DFT results

* Pt4Al3Ge (R3): DFT-r2SCAN (remark: doubtful: it includes the strain energy of another functional's geometry) heat of formation -0.9 eV per atom
* In2AlNP2 (P3m1): DFT-r2SCAN heat of formation -0.3 eV per atom
* InGaAl2O6 (R3): DFT (LDA) heat of formation -2.6 eV per atom
* BaPbV2Se6 (P-6m2): DFT-PBE heat of formation -0.8 eV per atom
* β-Ge3N4 (P63/m): MACE-MPA-0 (machine-learned potential) heat of formation -0.1 eV per atom; vs experiment: Ge3N4 (phase not stated): formation enthalpy = -15.7 kcal/mol (298 K)
* WMoTe4 (Cm): rev-vdW-DF2 (remark: doubtful: it includes the strain energy of another functional's geometry) heat of formation 0.0 eV per atom
* B1 strontium telluride: DFT-PBEsol heat of formation -1.7 eV per atom
* Zr6FeS2 (P-62m): DFT (LDA) heat of formation -0.9 eV per atom
* HfTiGe2Te8 (Cm), 2D sheet, layer count 1: optB88-vdW (remark: doubtful: it includes the strain energy of another functional's geometry) heat of formation -0.3 eV per atom
* Pt2Ni5 (R-3m): PET-OMat-S (machine-learned potential) heat of formation 0.0 eV per atom
* CoNi3Ge2Si2 (Pm): PET-OMat-S (machine-learned potential) heat of formation -0.4 eV per atom
* GaAl5P3As3 (P3m1): DFT-r2SCAN heat of formation -0.7 eV per atom
* HfAuGa (P-6m2): MACE-MPA-0 (machine-learned potential) heat of formation -0.5 eV per atom
* Hf2TiC3 (P-3m1): DFT-PBEsol heat of formation -0.9 eV per atom
* Sc3AlIn2N6 (C2/m): optB88-vdW (remark: doubtful: it includes the strain energy of another functional's geometry) heat of formation -1.2 eV per atom
* wurtzite SiGe (P63mc): DFT-PBE heat of formation 0.0 eV per atom
* PbCdTe2 (R-3m): PET-OMat-S (machine-learned potential) heat of formation -0.3 eV per atom
* Pt2GeSi (P2_1/m): DFT-PBE heat of formation -0.6 eV per atom
* Cs2Au2Br3Cl3 (Fmm2): PET-OMAD-S (machine-learned potential) heat of formation -1.0 eV per atom
* SiGe4C (Cm): AM05 heat of formation 0.4 eV per atom
* Ta3Nb3C2N4 (Cm): DFT-PBE heat of formation -0.9 eV per atom
* MgZnCl4 (C2/m), 2D sheet, layer count 1: PBE+D3 heat of formation -1.5 eV per atom
* RhNiAs (P4/nmm): SevenNet-l3i5 (machine-learned potential) heat of formation -0.4 eV per atom
* Pt3Se2S4, 2D sheet: PET-MAD-S 1.6 (machine-learned potential) heat of formation -0.4 eV per atom